decomposition of surface-bound (CH3)3CNH2 to surface-bound CH3C(CH2)(CH3)NH2 and H on Ru(0001) with 7.9 coadsorbed CO per nm², 1.02 nm² cell; harmonic transition-state theory on RPBE//rev-vdW-DF2 (remark: may be too fast, as any rise to the separated fragments isn't counted; the reactant is unbound in this method, so this means little); log10 of the forward rate coefficient in s⁻¹ at 200 °C 4.1; log10 of the forward rate coefficient in s⁻¹ at 300 °C 5.6; log10 of the forward rate coefficient in s⁻¹ at 400 °C 6.7